Simulation summary

Calculations on Br on O's site in monoclinic HfO2 in P21/c (on the O site with 3 Hf neighbours at a mean 2.08 Å, net spin 0 μB at charge +5 and 1 μB at charge +4) with DD-r²SCAN (remark: it has rearranged away from the named sites; one charge is never the lowest (negative U); an unsure charge correction) yield a mass-weighted atomic displacement between the relaxed +5 and +4 charge states of 3.46 amu^½ Å and a largest single-atom relaxation between charge states +5 and +4 of 0.49 Å.